Simulation summary

crystal, space group, functional, net magnetic moment [μB/atom]
rhombohedral Li2FeTi3O8, R3m, r2SCAN, 0.00